First-principles data

crystal  space group  case  functional  remark  result
baddeleyite (zirconium(IV) oxide)  -  fluorine substitutional on oxygen neighboring a fluorine substitutional on oxygen, charge +1, spin 1/2, on the O site with 3 Zr at a mean 2.09 Å and the O site with 3 Zr at a mean 2.09 Å, about C1 symmetry, nucleus: Zr with 7 O at 2.07 to 2.30 Å, 3.33 Å from the atom with the most spin  DD-PBE0 on HSE06 geometries  hardly checked against measurements for such a metal; much of the isotropic part may be the PAW potential's error; the isotropic part is numerically unsure by about 3 MHz; the orbital term is left out, and may be large; the isotropic part lacks core polarization  isotropic ⁹¹Zr hyperfine coupling a 10.6 MHz
glassy Ga2O3  -  Ga atom (with a share of the trapped electrons; neighbours O at 1.89, 1.89 and 2.01 Å; nearest metal Ga at 2.53 Å; 1.37 Å from the defect) at an O vacancy (charge 0; the missing O was bonded to 3 Ga; nearest metals Ga at 1.4 Å, Ga at 1.5 Å, Ga at 2.3 Å, Ga at 3.3 Å and Ga at 3.3 Å)  HSE06 on r2SCAN geometries  such values missed their lab check; a learned potential made the glass; the sign means little, as η is near 1  quadrupole coupling C_Q of ⁷¹Ga -25.0 MHz; field-gradient asymmetry η 0.90
the reaction C6H6* → cyclo[CCHCHCHCHCH]* + H* on Pt(111)  -  -  rev-vdW-DF2  this method missed its lab check  activation barrier from the adsorbed reactant 1.54 eV; energy of the transition state relative to the gas-phase reactant -0.51 eV
bromine-terminated silicon (100) in the 2×1 reconstruction (one Br at each end of every dimer)  -  one impact of a neutral 25 eV Ne atom, impinging along the normal, aimed 0.1 Å from the highest Si, with the line 0.77 Å from an Br atom 2.1 Å over the top and 0.10 Å from an Si atom in the top level, surface at 0 K, at maximum projectile force  r2SCAN+rVV10 on r2SCAN geometries  not checked against measurements; one trajectory, not a mean  potential energy (relative to the slab at rest and the projectile far away) 14.78 eV
As dangling bond with one As, one Ga and one In back-bond near the Al2O3/As-terminated In0.5Ga0.5As(001) interface  -  1.4 Å into the In0.5Ga0.5As from interface 2, the lower As-terminated (001) face of In0.5Ga0.5As against Al2O3, total charge 0, reaction: among the atoms of As-H + HCl, a step that breaks As-H, As-H and Ga-As and forms As-As and H-H  HISS  one path at one site in one model; not checked against measurements  energy of the initial state relative to the neutral passivated site alone and HCl in the gas -0.70 eV; energy of the final state relative to the neutral passivated site alone and HCl in the gas 0.56 eV
one NH3 molecule on free-standing monolayer h-BN with a pyrene-shaped 16-atom pore (four fused rings) whose 10 edge atoms are each terminated by one H  -  saddle-point configuration for permeation, upper denotes one of the optimized defect's two different faces  r2SCAN+rVV10  -  harmonic wavenumber of the guest with the sheet held still (highest mode) 3571 cm-1; harmonic wavenumber of the guest with the sheet held still (2nd highest mode) 3563 cm-1; harmonic wavenumber of the guest with the sheet held still (3rd highest mode) 3449 cm-1; harmonic wavenumber of the guest with the sheet held still (4th highest mode) 1652 cm-1; harmonic wavenumber of the guest with the sheet held still (5th highest mode) 1647 cm-1; harmonic wavenumber of the guest with the sheet held still (6th highest mode) 1082 cm-1
interstitial H near the interface of GeO2 on Ge(111)  -  6.2 Å into the Ge from interface 1, bonded to 2 Ge at charge +1, bonded to 1 Ge at charge -1  hybrid DFT (HSE06)  one site in one model  net spin moment (charge state 0) 1 μB; length of the H atom's shortest bond, to Ge (charge state 0) 1.682 Å; intrinsic atomic orbital (IAO) charge of the H atom (charge state 0) -0.07 e; largest Hirshfeld spin of one atom, on Ge (charge state 0) 0.22 μB
interstitial Cr solute atom in hydrogenated amorphous silicon carbonitride SiCN:H (39% H)  -  charge q = +3, EF − E_VBM = Eg/2, mean of the per-cell minimum-energy sites  DD-PBE0 on r2SCAN geometries  not checked against measurements; the glass is a bond-switching model; the glass settled further in some cells  solution energy (against a free Cr atom) 2.72 eV
initially bare Si0.5Ge0.5(100)-p(2×2) with buckled dimers after adsorption of 1.6 Cl per nm²  -  reaction Cl(g) → Cl(surface), simulation cell with a 1.23 nm² cross-section parallel to the surface  r2SCAN+rVV10  this method missed its lab check on metals; one random arrangement of the alloy  mean reaction energy (from zero up to this coverage) -3.88 eV
hexagonal lanthanum sesquioxide  P-3m1  hafnium substitutional on lanthanum neighboring a silicon substitutional on lanthanum, charge +2, atom: Hf with 6 O at 2.08 to 2.18 Å, part of the defect  r2SCAN ΔSCF  such values missed their lab check, which had only other elements; the frozen core may make Hf's shifts 10 to 20% too large  core-level Hf 4f binding-energy shift (relative to Hf on La's site at charge +1) 0.14 eV; initial-state part of the Hf 4f shift (relative to Hf on La's site at charge +1) 0.11 eV; final-state (screening) part of the Hf 4f shift (relative to Hf on La's site at charge +1) 0.03 eV
gas-phase protolysis Rh(CH2CHCHCH2)Cp + CH3CH2OH → Rh(CH2CHCHCH2)(CH3CH2O) + CpH  -  -  PW6B95-D3(BJ)//ωB97X-D3(BJ)  the same calculation in ωB97M-V missed its lab check on activation energies; the saddle lies below the separated products  activation enthalpy at 298 K (from separated reactants, singlet path) 140.2 kJ/mol
Al4Sb3As  P-43m  vanadium substitutional on aluminum, chemically ordered alloy  hybrid DFT (HSE06)  spin-orbit coupling matters here, and is left out; less sure for a partly filled d or f shell; this method missed its lab check  transition level above valence band (0/-1) 0.88 eV; transition level below conduction band (0/-1) 0.55 eV
wurtzite aluminium nitride  -  lithium substitutional on aluminum neighboring a hydrogen interstitial defect, charge 0, spin 1/2, about Cs symmetry, nucleus: Li with 1 H at 1.83 Å, 4 N at 1.88 to 2.26 Å and 3 Al at 2.50 to 2.62 Å, part of the defect, 2.1 Å from the atom with the most spin  hybrid DFT (HSE06)  -  isotropic ⁷Li hyperfine coupling a 1.39 MHz; axial ⁷Li hyperfine coupling b (A∥ = a + 2b) 4.15 MHz; quadrupole coupling eQVzz/h of ⁷Li 0.44 MHz; field-gradient asymmetry η 0.78; net spin on the atom (in its Voronoi cell) 0.037 electrons; net p spin on the atom (in its PAW sphere) 0.005 electrons
SrTiO3 with an amorphous structure  -  reaction Sr-O + NH3 → Sr-NH2 + H-O of one molecule with one Sr-O bond, at one 2.41 Å bond picked for a low transition state, with the attacked Sr bonded to 7 O, and the leaving O to 2 Ti and 1 Sr at angles of 106° and 159° to the bond, with the molecule beside it, before it reacts  r2SCAN+rVV10  a learned potential made the glass; other bonds change too  Bader charge of the attacked Sr 1.63 e; Bader charge of the leaving O -1.27 e; Bader charge of the molecule's N -1.35 e; Bader charge of the transferred H 0.49 e
hexagonal gallium mononitride  -  scandium substitutional on gallium neighboring the nitrogen self-interstitial, spin magnetic moments of 1 and 0 μB in charge states 0 and -1, respectively  hybrid DFT (HSE06)  -  transition level above valence band (0/-1) 2.40 eV; transition level below conduction band (0/-1) 0.81 eV
O vacancy with 2 neighboring O replaced by 2 N, near the a-HfO2/a-SiO2 interface  -  1.2 Å deep in a-HfO2, measured from interface 1  TASK  one site in one model; involves a charge at which two N have bonded as N2 or its anion; the defect moves or rebonds away from this site; an unsure charge correction; the same calculation in HSE06 missed its lab check  transition level above valence band of amorphous HfO2 (+6/+5) 1.32 eV